Simulation summary

SrIn2SnO6 (space group R-3); r2SCAN+rVV10 (remark: doubtful); reciprocal of the direction-averaged inverse hole effective mass: 2.399 mₑ
MgCdCoAs2O8 (space group P1); r²SCAN (remark: doubtful); reciprocal of the direction-averaged inverse hole effective mass: 5.250 mₑ
Cs2SrSn2S4 (space group C2/m); BLYP; reciprocal of the direction-averaged inverse hole effective mass: 0.716 mₑ
Mg2HgSe3 (space group Cc); MVS (remark: doubtful); reciprocal of the direction-averaged inverse hole effective mass: 0.529 mₑ
CsRbScAgF6 (space group R3); r²SCAN (remark: doubtful); reciprocal of the direction-averaged inverse hole effective mass: 2.708 mₑ
BaBi2O6 (space group Fddd); r²SCAN; reciprocal of the direction-averaged inverse hole effective mass: 1.991 mₑ
Ba2MgS2I2 (space group I4/mmm); GGA-PBEsol; reciprocal of the direction-averaged inverse hole effective mass: 0.861 mₑ; G_Hill: 19.98 GPa; E_VRH: 50.58 GPa; elastic tensor component C11: 73.80 GPa; elastic tensor component C12: 28.03 GPa; elastic tensor component C13: 17.95 GPa
ordered In0.8Al0.2P0.4As0.6 (space group Cm); GGA-PBEsol; reciprocal of the direction-averaged inverse hole effective mass: 0.077 mₑ; G_Hill: 31.16 GPa; E_VRH: 80.29 GPa; Poisson's ratio (Voigt–Reuss–Hill average): 0.288; empirically estimated Vickers hardness: 4.706 GPa
Fr2Pd3Te4 (space group Fmmm); MS0 (remark: doubtful); reciprocal of the direction-averaged inverse hole effective mass: 0.714 mₑ
Li6P2Te3Se5 (space group P1); BLYP; reciprocal of the direction-averaged inverse hole effective mass: 1.012 mₑ; excess enthalpy over a mechanical mixture of Pmn21 Li3PSe4 and Pmn21 Li3PTe4: 2.849 meV/atom
ordered Ba2SiTe3.5S0.5 (space group Pm); r²SCAN; reciprocal of the direction-averaged inverse hole effective mass: 0.967 mₑ; excess enthalpy over a mechanical mixture of Ama2 Ba2SiS4 and Ama2 Ba2SiTe4: -19.73 meV/atom
ordered MgSe0.8Te0.2 (space group I-4m2); WC; reciprocal of the direction-averaged inverse hole effective mass: 0.702 mₑ
ordered InSe0.5S0.5 (space group P63mc); r2SCAN+D3(BJ); reciprocal of the direction-averaged inverse hole effective mass: 0.283 mₑ
Sr3As2P (space group P-62m); r²SCAN; reciprocal of the direction-averaged inverse hole effective mass: 0.586 mₑ
Cd4ZnSeTe4 (space group I-4m2); r²SCAN; reciprocal of the direction-averaged inverse hole effective mass: 0.221 mₑ
La2NSeF (space group C2/m); GGA-PBEsol (remark: doubtful); reciprocal of the direction-averaged inverse hole effective mass: 1.561 mₑ